Calculated properties

Task: estimate the GGA-PBEsol result for Pb2ZrTiN4 (P4mm, No. 99) (remark: doubtful: the gap is so narrow that the bands may be inverted).
Answer: CBM effective mass 0.32 m_e

Q: What does SevenNet-0 (machine-learned potential) give for SrMnTeO6 (P312, No. 149)?
A: The C44 is 33.39 GPa, the Poisson's ratio from the Hill-averaged bulk and shear moduli is 0.301, the longitudinal wave velocity of the polycrystalline aggregate is 5.319 km/s, the polycrystalline transverse sound velocity is 2.837 km/s and the θD^el is 391.2 K.